Simulation summary

compound	symmetry	system	method	remark	result
Na2Fe2OSe2	I4/mmm	neutral missing sodium atom, cell size N_atoms = 35	PBEsol+DMFT	-	maximum long-time d-shell magnetic moment in the paramagnetic phase 3.471 μ_B; largest instantaneous d-electron local moment 3.540 μ_B
Sn2GeC	C2/m	-	PET-OMAD-S (machine-learned potential)	doubtful: the cell and its end members may not have kept one structure	E_mix (ref. SnGe and SnC, both C2/m) 142.9 meV/atom